[PET-OMAD-S (machine-learned potential)] tetragonal Zn3MgBa2Si4 (space group P-4m2): Voigt–Reuss–Hill shear modulus = 39.82 GPa, Hill-averaged Young's modulus = 97.90 GPa, elastic stiffness c11 = 99.02 GPa, elastic stiffness c12 = 39.53 GPa, elastic stiffness c13 = 39.73 GPa, elastic stiffness c33 = 106.3 GPa
[MEAM (force field)] tetragonal Ni5Pt2 (space group I4/mmm): Voigt–Reuss–Hill shear modulus = 70.98 GPa, Hill-averaged Young's modulus = 191.1 GPa, elastic stiffness c11 = 349.4 GPa, elastic stiffness c12 = 133.4 GPa, elastic stiffness c13 = 173.6 GPa, elastic stiffness c33 = 226.8 GPa